DFT results

Co3SnO8 (space group P63mc) | r²SCAN+U | formation energy: -1.1 eV/atom
orthorhombic C20H10N4O4 (space group Cmce, #64) | r²SCAN+rVV10 | volume: 10 Å³/atom
monoclinic RbSb2 (space group C2/m, #12) | r²SCAN+rVV10 | elastic constant (C46): 1.2 GPa
triclinic PuCsBr5 (space group P-1, #2) | r²SCAN+rVV10 | electrons per atom (filled shells, Cs 5p): 6.0 | band centre from the valence band top (filled shells, Cs 5p): -6.78 eV | electrons per atom (filled shells, Pu 6d): 2.3 | electrons per atom (filled shells, Pu 5f): 5.0 | band centre from the valence band top (filled shells, Pu 5f): -1.30 eV | electrons per atom (filled shells, Br 4p): 5.3
rhombohedral BiTb3Li4Se8 (space group R-3m, #166) | HSE06 hybrid DFT (remark: 4f levels left out) | calculated band gap: 2.6 eV
rhombohedral Ni9Ti2Zr (space group R3m, #160) | r2SCAN meta-GGA | absorption of a small sphere in water (400 to 700 nm): 8.4 μm²/μm³ | absorption of a small sphere in water (700 to 1350 nm): 2.3 μm²/μm³
Y7ScO12 (space group C2/c) | r²SCAN shifted to the HSE06 gap | onset of direct absorption at 1 per μm: 5.59 eV | calculated onset above band gap: 0.05 eV | onset of direct absorption at 10 per μm: 6.34 eV | direct absorption at 589 nm: 0.00 per μm | efficiency of an ideal solar cell 0.5 μm thick by direct absorption: 0.0 %
cubic ZnNb6Ta (space group Pm-3, #200) | r2SCAN meta-GGA | elastic constant (C11): 250 GPa | elastic constant (C12): 136 GPa | elastic constant (C44): 52.8 GPa
orthorhombic AlZn2Y (space group Cmcm, #63) | r2SCAN meta-GGA (remark: metallic, and in good metals electrons carry most of the heat) | bulk over shear modulus: 2.10 | longitudinal sound speed: 4.87 km/s | transverse sound speed: 2.63 km/s | mean sound speed: 2.94 km/s | Debye temperature: 326 K | minimum lattice thermal conductivity: 0.78 W/(m K)
tetragonal Au2Ba (space group I41/amd, #141) | r2SCAN meta-GGA | permittivity at 633 nm (ε1): 2.3 | permittivity at 633 nm (ε2): 16
monoclinic Co3NiNaO8 (space group C2/m, #12) | r²SCAN+U | energy above hull: 51 meV/atom | density: 4.22 g/cm³
trigonal Cu2CaCs3F9 (space group P-3m1, #164) | r2SCAN meta-GGA | formation energy: -2.8 eV/atom
triclinic C14H19BF2O3 (space group P-1, #2) | r²SCAN+SOC | r2SCAN gap with the coupling: 3.60 eV
rhombohedral Hg2PbTeO6 (space group R-3, #148) | r2SCAN meta-GGA | energy above hull: 42 meV/atom | cohesive energy: 3.16 eV/atom | density: 9.53 g/cm³ | formation energy with spin-orbit coupling: -0.810 eV/atom
orthorhombic RuY3Sr (space group Pmma, #51) | r2SCAN meta-GGA | plasma frequency: 1.62 eV | rms Fermi velocity: 2.05 ×10⁵ m/s | resistivity times mean free path: 41.6 ×10⁻¹⁶ Ω m² | lowest plasma frequency: 1.50 eV | highest plasma frequency: 1.69 eV | resistivity times mean free path along best axis: 37.5 ×10⁻¹⁶ Ω m²
Ba3GaAs3 (space group Pnma) | r²SCAN+rVV10 shifted to the HSE06 gap | calculated onset above band gap: 0.13 eV | onset of direct absorption at 10 per μm: 2.00 eV | direct absorption at 589 nm: 13 per μm | efficiency of an ideal solar cell 0.5 μm thick by direct absorption: 29.2 %
trigonal NbSnTiO6 (space group P-31c, #163) | r²SCAN+U | volume: 11 Å³/atom
HfTiZnGa (space group I-4m2) | r2SCAN meta-GGA | field gradient Vzz (Ga): -5.62 ×10²¹ V/m² | field gradient's asymmetry (Ga): 0.03 | quadrupole coupling size (Ga): 23.2 MHz | highest NQR line (Ga): 11.6 MHz
tetragonal Hg2SiS4 (space group I-42m, #121) | r²SCAN+SOC | valence spin splitting: 19 meV | valence spin splitting coefficient α: 0.23 eV Å | conduction spin splitting: 0.00 meV | conduction spin splitting coefficient α: 0.12 eV Å
monoclinic RbNbAs2O8 (space group C2/m, #12) | r2SCAN meta-GGA | mean electron effective mass: 1.20 m_e
tetragonal Ga4Cu3MgCa2 (space group P-4m2, #115) | r2SCAN meta-GGA | plasma frequency: 6.23 eV | rms Fermi velocity: 7.96 ×10⁵ m/s | resistivity times mean free path: 10.3 ×10⁻¹⁶ Ω m² | lowest plasma frequency: 5.32 eV | highest plasma frequency: 6.63 eV | resistivity times mean free path along best axis: 8.88 ×10⁻¹⁶ Ω m²
rhombohedral PtLa2S (space group R-3m, #166) | r²SCAN+rVV10 | plasma frequency: 2.62 eV | rms Fermi velocity: 3.62 ×10⁵ m/s | resistivity times mean free path: 28.2 ×10⁻¹⁶ Ω m² | lowest plasma frequency: 1.89 eV | highest plasma frequency: 2.91 eV | resistivity times mean free path along best axis: 23.1 ×10⁻¹⁶ Ω m²
OsO2F3 (space group Pc) | r²SCAN+rVV10 | energy above hull: 22 meV/atom | cohesive energy: 4.37 eV/atom | density: 6.03 g/cm³ | formation energy with spin-orbit coupling: -1.553 eV/atom
cubic Rh6La2P (space group Fm-3m, #225) | r2SCAN meta-GGA | states at the Fermi level: 0.92 per eV per atom